First-principles data

[ωB97X-D3(BJ)] gas-phase protolysis YCp3 + HI → YCp2I + CpH: r_Y–I (new bond in product 1) = 2.84 Å, Mayer bond order of the new Y-I bond in the first product = 0.93, first product's Hirshfeld charge on yttrium = 0.55 e, H-C distance (new bond, second product) = 1.11 Å, Mayer bond order between the newly bonded H and C atoms in the second product = 0.92